Computed values

LDA run on Mg3Y3PtCu2 (P-62m), at 2 GPa finished: volume = 20 Å³/atom
HSE06 run on IrPtAg2Al4 (P4mm) finished: volume = 15 Å³/atom